Hf4C3N in Cmmm, orthorhombic, +1.5% [100] uniaxial strain / PET-OMAD-S (machine-learned potential) / strain energy E_s: 3.135 meV per atom / axial stress under uniaxial loading (tensile positive): 5.554 GPa